First-principles data

Within HSE06, Cd_Ga in ordered YZn2Ga0.5Al1.5 [#115] (substituted fraction x = 1/4) is found to have a substitutional energy of 0.50 eV.
Mo_Ir in L10 IrV [#123] (substituted fraction x = 1/16) was studied in PET-OMat-S (machine-learned potential), where its substitutional energy equals 1.35 eV.
Within PBEsol, vanadium at the Mo position (site 1 of 4) in Mo7Nb [#123] (substituted fraction x = 1/28) is found to have a substitutional energy of -0.35 eV.
Cd substituting for Ga (site 4 of 4) in Ga2AsSb [P1] (1 in 16) was studied in SOGGA (remark: doubtful: it includes the strain energy of another functional's geometry), where its substitutional energy equals 0.85 eV.
Ga_Si in wurtz-stannite FeCu2SiS4 (substituted fraction x = 1/4) was studied in PET-OMat-S (machine-learned potential), where its substitutional energy equals -0.20 eV.
Fe_Ir in GaNiIr2 [#225] (substituted fraction x = 1/16) was studied in PBEsol, where its substitutional energy equals -0.18 eV.
Ru_Ir (next to 8 Ir and 4 Ni) in Ni4Ir3 [#139] (substituted fraction x = 1/15) was studied in PBEsol, where its substitutional energy equals -0.02 eV.
Within rVV10, Bi_Hg in Hg2CdS3 [#5] (substituted fraction x = 1/8) is found to have a substitutional energy of 0.41 eV.
Pb_Sn in Sn2Pt4LaCa [#187] (substituted fraction x = 1/8) was studied in r²SCAN+SOC, where its substitutional energy equals 0.84 eV.
Within PET-MAD-S 1.6 (machine-learned potential), Mg substituting for Al in Nb2AlC MAX phase [P63/mmc] (1 in 8) is found to have a substitutional energy of 1.08 eV.
Within MS1, Br substituting for S in Hg2STe [I-42d] (1 in 8) (remark: doubtful: it includes the strain energy of another functional's geometry) is found to have a substitutional energy of -0.25 eV.
Within PBEsol, Se_P (site 1 of 4) in ordered In0.75Ga0.25P0.5As0.5 [#160] (substituted fraction x = 1/12) (remark: doubtful: it relaxed to a cell whose proportions differ from the given one's by over 8%) is found to have a substitutional energy of 0.02 eV.
Pb_In in InLa4Te3 [#139] (substituted fraction x = 1/4) was studied in r2SCAN, where its substitutional energy equals -0.69 eV.
Cu_Ru in Sn4ZnRu [#140] (substituted fraction x = 1/4) was studied in PBEsol (remark: doubtful), where its substitutional energy equals 1.99 eV.
Sb_Se in Ga2SrSe2Te2 [#66] (substituted fraction x = 1/8) was studied in r²SCAN+rVV10 (remark: doubtful: it includes the strain energy of another functional's geometry), where its substitutional energy equals 2.26 eV.
Within r²SCAN+D3(BJ)-ATM, Ti_Al in AlBiO3 [#99] (substituted fraction x = 1/8) is found to have a substitutional energy of 0.68 eV.